With PBEsol, we obtain for hexagonal HfN2V [P-6m2] (cell parameters taken from HfNbN2) a density of states within about 0.2 eV of the Fermi level of 0.470 states/eV per atom and a mean Fermi velocity of 3.029 10⁵ m/s. Calculations on tetragonal LaSbSeZn [P4/nmm] with r2SCAN (remark: doubtful) yield a density of states within about 0.2 eV of the Fermi level of 0.170 states/eV per atom. Calculations on tetragonal yttrium dicarbide [I4/mmm] (biaxially strained by +3% in the (100) plane) with LDA yield a density of states within about 0.2 eV of the Fermi level of 0.278 states/eV per atom and a mean Fermi velocity of 8.792 10⁵ m/s. With PBE, we obtain for a nanosheet of ReS4W a density of states within about 0.2 eV of the Fermi level of 0.525 states/eV per atom.